{"formula": "Xe", "sg": "Fm-3m", "xc": "LDA", "calculated VBM–CBM gap [eV]": 5.81, "lab value": "Xe (fcc, Fm-3m): band gap 9.3 eV"}
{"formula": "C2N2O6S2", "sg": "C2/c", "case": "at 6 GPa", "xc": "HSE06+D3(BJ)", "remark": "doubtful", "directional harmonic mean hole mass ⟨1/mh*⟩⁻¹ [m₀]": 4.962}
{"formula": "MoV2Se6", "sg": "P-6m2", "xc": "PBEsol+DMFT", "max. long-lived d moment (PM state) [μ_B]": 0.593, "largest instantaneous d-shell moment m_inst [μ_B]": 1.865, "QP mass enhancement": 1.630}
{"formula": "SrBaO4", "sg": "C2/m", "case": "at 16 GPa", "xc": "sX-LDA", "calculated VBM–CBM gap [eV]": 4.00}
{"formula": "In3Rh2Ti3", "sg": "P-62m", "xc": "HSE", "near-Fermi-level density of states (DOS, window half-width ≈ 0.2 eV) [states/eV per atom]": 0.235}
{"formula": "AlIn5YN7", "sg": "R3m", "case": "+2% biaxial strain in the (0001) plane", "xc": "GGA-PBEsol", "mean atomic volume [Å^3/atom]": 12.6}
{"formula": "WPd3Cu2", "sg": "P4/mmm", "case": "-1% biaxial strain in the (001) plane", "xc": "PET-OMAD-S (machine-learned potential)", "elastic strain energy [meV atom⁻¹]": 1.642, "⟨σ∥⟩ (tension positive) [GPa]": -1.993}
{"formula": "tetragonal yttrium orthoniobate", "case": "+2% biaxial strain in the (001) plane", "xc": "LDA", "remark": "doubtful", "directional harmonic mean hole mass ⟨1/mh*⟩⁻¹ [m₀]": 1.645}